Calculated properties

| compound | system | functional | remark | average Ti polar off-centering along a [Å] | mean polar off-centring of titanium along the b axis [Å] | average polar displacement of Ti along c [Å] |
|---|---|---|---|---|---|---|
| SrTiO₃–BaTiO₃ perovskite superlattice with (111) orientation | 3 and 1 cation planes in turn, stress-free, space group Cm, pseudocubic axes a ≤ b ≤ c | DFT (PBEsol) | not checked against measurements; its symmetry isn't settled; omits the quantum motion that keeps real SrTiO3 non-polar | 0.058 | 0.064 | 0.070 |